Simulation summary

## Al₄Cu₄Mo₃ (space group Cm, #8), neutral Al-on-Mo antisite defect (site 3 of 3), 33-atom supercell, referenced to the pure elements
PET-OMat-S (machine-learned potential) results
formation energy: -0.6 eV

## BiSn₂Sr₂, thin film exposing the (110) face, around 9 Å in thickness, indices relative to the ordered structure's axes, outermost Sn exchanged for In
DFT-PBEsol results
work function: 3.1 eV

## InPdLa (space group P31m, #157), neutral vacant Pd site (next to 6 In and 3 La), supercell of 27 atoms
DFT-r2SCAN results
density of states within about 0.4 eV of the Fermi level: 0.649 states/eV per atom

## WTaS₂Se₂, substitutional As impurity at the Se site (next to 1 Ta and 2 W) in a sheet, substitution level 1/12
r2SCAN+SOC results
remark: doubtful
work function: 5.8 eV

## Ge₂Si₉C (space group Cm, #8), neutral interstitial Ge, supercell of 36 atoms
DFT-HSE06 results
computed widest gap near the Fermi level: 0.350 eV
computed gap between filled and empty levels: 0.350 eV

## TlRbC₂O₆ (space group R3̄, #148), neutral interstitial Tl, 30-atom supercell, referenced to the pure elements
DFT-r2SCAN results
formation energy: 1.1 eV

## CaPd2Ag4 (space group I4/mmm), neutral Pd vacancy, 28-atom cell
r2SCAN+SOC results
density of states within about 0.4 eV of the Fermi level: 0.315 states/eV per atom

## Hf₂N₂O (space group I4/mmm, #139), substitutional P impurity at the N site, substitution level 1/10
DFT-HSE06 results
computed widest gap near the Fermi level: 2.365 eV
computed gap between filled and empty levels: 2.365 eV

## KLiPdCl6 (space group P312), neutral Ar interstitial, 27-atom cell
PBE0 results
computed widest gap near the Fermi level: 3.457 eV
computed gap between filled and empty levels: 3.457 eV

## NbBa₂Li₃N₄(001) surface (space group C2/c, #15), 4.8 Å thick layer
optB88-vdW results
ionization potential: 2.7 eV

## ScGe₂TaO₈ (space group I4̄, #82), neutral vacant O site (site 2 of 2), supercell of 24 atoms
DD-r2SCANH results
computed widest gap near the Fermi level: 4.130 eV
computed gap between filled and empty levels: 4.130 eV

## SrPt2In2 (space group C2/m), (110) surface, 12.1 Å film
DFT-r2SCAN results
work function: 4.2 eV

## CuCa₂SrF₈ (space group P1̄, #2), neutral interstitial H, 36-atom supercell, referenced to the pure elements
r2SCAN+D3(BJ)-ATM results
formation energy: 0.2 eV

## Y₆AsSb₅ (space group C2/m, #12), neutral vacant Sb site (site 1 of 3), 36-atom supercell, referenced to the pure elements
DFT-PBEsol results
formation energy: 3.1 eV

## Heusler Ni₂MgSb
DFT-HSE06 results
computed band gap: 0.0 eV

## ZnMn₂C (space group R3̄m, #166), substitutional N impurity at the C site, substitution level 1/7
DFT-PBEsol results
substitution energy: -0.9 eV